Calculated properties

| compound | system | method | site-projected magnetic moment of the F (atomic spheres) at 6.41 fs [μB] | site-projected magnetic moment of the F (atomic spheres) at 13.59 fs [μB] | site-projected magnetic moment of the F (atomic spheres) at 20.55 fs [μB] | site-projected magnetic moment of the F (atomic spheres) at 30.39 fs [μB] | site-projected magnetic moment of the F (atomic spheres) at 42.17 fs [μB] | site-projected magnetic moment of the F (atomic spheres) at 53.34 fs [μB] |
|---|---|---|---|---|---|---|---|---|
| TiN(111), with a full layer of F in the places of the next N | recoil ejection of F from the surface, kick along the outward normal to the F atom, which has 3 F-Ti bonds to the surface and lies 0.02 Å below the highest atom, 0.93 nm² cell at 0 K, one trajectory after a recoil of 7.286 eV | r²SCAN molecular dynamics | 0.00 | 0.00 | 0.00 | 0.00 | 0.34 | 0.42 |